Calculated properties

r2SCAN + T-matrix and Boltzmann transport predicts that B on C's site in 4H-SiC (P63mc) (4H polytype, quasi-cubic (k) C site, neutral, 1 unpaired electron, 1e20 defects/cm³) (remark: this method missed its lab check; leaves out scattering by the defect's spin or reorientation; rough, as its electronic state depends on the k-points; the force constants are rough) has a mean phonon-defect scattering rate from the mass change alone (2 THz) of 0.00013 ns⁻¹, a mean phonon-defect scattering rate from the mass change alone (3 THz) of 0.00065 ns⁻¹, a mean phonon-defect scattering rate from the mass change alone (4 THz) of 0.0021 ns⁻¹, a mean phonon-defect scattering rate from the mass change alone (6 THz) of 0.012 ns⁻¹, a mean phonon-defect scattering rate from the mass change alone (8 THz) of 0.047 ns⁻¹ and a mean phonon-defect scattering rate from the mass change alone (12 THz) of 0.080 ns⁻¹.
r2SCAN + T-matrix and Boltzmann transport predicts that substitutional lithium on the gallium site in GaAs (gallium(III) arsenide) (charge -2, defect conc. 1E20 cm-3, w/o free-carrier scattering) (remark: this method missed its lab check on dopants that give free carriers; the change in the bonds probably reaches beyond the atoms calculated) has a mean phonon-defect scattering rate from the mass change alone (0.5 THz) of 0.0086 ns⁻¹, a mean phonon-defect scattering rate from the mass change alone (1 THz) of 0.15 ns⁻¹, a mean phonon-defect scattering rate from the mass change alone (1.5 THz) of 0.91 ns⁻¹, a mean phonon-defect scattering rate from the mass change alone (2 THz) of 4.9 ns⁻¹, a mean phonon-defect scattering rate from the mass change alone (3 THz) of 40 ns⁻¹ and a mean phonon-defect scattering rate from the mass change alone (4 THz) of 14 ns⁻¹.
r2SCAN + T-matrix and Boltzmann transport gives molybdenum on a lattice site in diamond (carbon) (q = +1, S = 1/2, n$_{def}$ = 1 × 10²⁰ cm⁻³, no scattering by free electrons or holes) (remark: this method missed its lab check on dopants that give free carriers; leaves out scattering by the defect's spin or reorientation; rough, as its electronic state depends on the k-points) a mean phonon-defect scattering rate from the mass change alone (4 THz) of 3.3 ns⁻¹, a mean phonon-defect scattering rate from the mass change alone (6 THz) of 40 ns⁻¹, a mean phonon-defect scattering rate from the mass change alone (8 THz) of 610 ns⁻¹, a mean phonon-defect scattering rate from the mass change alone (12 THz) of 140 ns⁻¹, a mean phonon-defect scattering rate from the mass change alone (16 THz) of 65 ns⁻¹ and a mean phonon-defect scattering rate from the mass change alone (24 THz) of 76 ns⁻¹.
PBEsol (partly with r2SCAN force constants) + T-matrix and Boltzmann transport predicts that substitutional cadmium on the indium site in InP (indium(III) phosphide) (charge -1, defect conc. 1E20 cm-3, w/o free-carrier scattering) (remark: the same calculation in r2SCAN missed its lab check on dopants that give free carriers) has a mean phonon-defect scattering rate from the mass change alone (0.5 THz) of 2.7e-05 ns⁻¹, a mean phonon-defect scattering rate from the mass change alone (1 THz) of 0.00068 ns⁻¹, a mean phonon-defect scattering rate from the mass change alone (1.5 THz) of 0.010 ns⁻¹, a mean phonon-defect scattering rate from the mass change alone (2 THz) of 0.055 ns⁻¹ and a mean phonon-defect scattering rate from the mass change alone (3 THz) of 0.0070 ns⁻¹.